AuMn2N in R-3m, (11-20) face, slab thickness = 8.6 Å by r²SCAN => theoretical band gap 0.0 eV
Cu3Pd4Sn2 in C2/m, (0 0 1) face, slab thickness = 15.9 Å by GGA-PBEsol => theoretical band gap 0.0 eV
As2SSb4Te3 in Cm by HSE06+D3(BJ) (remark: doubtful) => theoretical band gap 0.2 eV
Pt3GeBi5, (10-10) film, about 11 Å thick (on the ordered crystal's own axes), with As for the outermost Bi by HISS+SOC => theoretical band gap 0.0 eV
Cd2S5TeZn4 in P3 by LDA => theoretical band gap 1.5 eV
Br5CsMgRb2 in Immm, (1 0 0) face, slab thickness = 7.9 Å by HISS => theoretical band gap 4.5 eV
Lu2MoO6 in I-42m by HSE06 => theoretical band gap 5.1 eV
O6SbSrV in Cm by HSE06 => theoretical band gap 3.3 eV
F4O2Rb2Te in I4/m, (1 0 1) face, slab thickness = 20.4 Å by HSE06 => theoretical band gap 5.4 eV
BiIn2Se4 in Imma by LDA => theoretical band gap 0.0 eV
B4WY in Pbam, (0 1 0) face, slab thickness = 11.6 Å by N12-SX => theoretical band gap 0.0 eV
N5Zr4, slab model of the (100) surface, approx. thickness 11 Å, C instead of the outermost N by HSE06 => theoretical band gap 0.0 eV